Calculations on CuFeCl4 (P-42c) with r²SCAN+U+rVV10 yield an electron eff. mass (ab plane) of 19 m0 and an electron effective mass along c of 6.2 m0.
With DFT (r2SCAN), we obtain for tetragonal ordered Zr0.25Ti0.75Fe (P4/mmm, no. 123) an imaginary part of the interband dielectric function at 3 eV of 19 and an imaginary part of the interband dielectric function at 5 eV of 9.0.
Calculations on orthorhombic GaAl14Ge (Amm2, no. 38) with DFT (r2SCAN) yield a width of the hyperbolic frequency range of 0.00 eV and a mean ε2 over 800–2500 nm (interband only, no Drude term) of 117.
With r²SCAN+rVV10, we obtain for monoclinic CsK(OH)I (P2_1/m, no. 11) a ΔH_f of -1.57 eV per atom.
With DFT (r2SCAN), we obtain for monoclinic La2Ir2Ga (C2/c, no. 15) a K_0 of 105 GPa.
Calculations on ScPtZn11 (C2/m) with DFT (r2SCAN) yield an average QTAIM atomic volume of Sc of 12.6 Å^3, an average QTAIM atomic volume of Pt of 21.1 Å^3 and an average QTAIM atomic volume of Zn of 14.5 Å^3.
Calculations on hexagonal TaNbGaC (P-6m2, no. 187) with DFT (r2SCAN) yield a ħω_p (intraband, unscreened) of 4.73 eV, a minimum principal-axis bare plasma energy ħω_p,min of 2.76 eV, a position of the lowest plasmon resonance of 20.91 eV, a solar-weighted absorptance of an optically thick sample of 47 %, a visible light transmittance of a 10 nm film of 25 % and a width of the hyperbolic frequency range of 0.00 eV.
With DFT (r2SCAN), we obtain for orthorhombic Mg2Pd3Ag3 (Pmmm, no. 47) a Pd-4d N(E_F) per eV per Pd atom of 0.11 and an Ag-4d N(E_F) per eV per Ag atom of 0.021.
Calculations on CsLiFe2Br8 (C2/m) with r²SCAN+U+rVV10 yield an absolute value of the nuclear quadrupole coupling constant of lithium of 0.032 MHz, a highest pure quadrupole resonance frequency of lithium of 0.018 MHz, an iron electric field gradient (V_zz) of -1.31 ×10²¹ V/m² and an asymmetry parameter of the electric field gradient at Fe of 0.59.
With hybrid DFT (HSE06), we obtain for orthorhombic BaCuCmS3 (Cmcm, no. 63) a calculated bandgap of 2.15 eV.
Calculations on cubic Na3TeF (Pm-3m, no. 221) with DFT (r2SCAN) yield an electron effective mass m* of 0.27 m0.
Calculations on InTiVF6 (C2/c) with r²SCAN+U yield a conduction-band density-of-states effective mass of 29 m0, an effective DOS N_c (T = 300 K) of 3.9e+21 per cm³, an energy offset of the next same-spin conduction band of 0.00 eV, a m_h* (DOS) of 23 m0, a valence-band effective DOS at 300 K of 2.8e+21 per cm³ and a splitting between the top valence band and the next same-spin band of 0.00 eV.
Calculations on tetragonal FeRu4Ir4 (I4/mmm, no. 139) with DFT (r2SCAN) yield a Fe-3d N(E_F) per eV per Fe atom of 0.90, a Ru-4d N(E_F) per eV per Ru atom of 1.01 and an Ir-5d N(E_F) per eV per Ir atom of 0.81.
Calculations on cubic Fe3Ir (Fm-3m, no. 225) with DFT (r2SCAN) yield a magnetic polarization J of 2.19 T and a spin polarisation at the Fermi level of -19 %.
With DFT (r2SCAN), we obtain for SmZrF7 (P21) a hole effective mass along the b axis of 7.9 m0.
With r²SCAN+rVV10, we obtain for trigonal Cs3CaGe2Cl9 (P-3m1, no. 164) an average QTAIM charge of Cs of 0.88 e, an average QTAIM charge of Ca of 1.57 e, an average QTAIM charge of Ge of 1.20 e and an average QTAIM charge of Cl of -0.74 e.